DFT results

[r²SCAN] melt-quenched amorphous InGaZnO₄ (quench rate 270 K/ps), O atom (bonded to 1 In and 2 Ga; 2.66 Å from the defect) at interstitial H (charge -1; as H on metal; nearest metals Zn at 1.6 Å, Zn at 2.0 Å, In at 2.7 Å, Ga at 2.8 Å and Zn at 3.1 Å) (remark: not checked against measurements; a learned potential made the glass; usually not the lowest form at this charge; includes a lasting rearrangement of the glass; without the cell's charged background, about 0.2 eV higher per unit of positive charge; with the core hole its sign may differ): ΔEB(O 1s, initial state) with respect to the pristine-film O average = -0.15 eV, initial-state oxygen 1s core-electron binding energy minus that of the same atom without the defect = -0.08 eV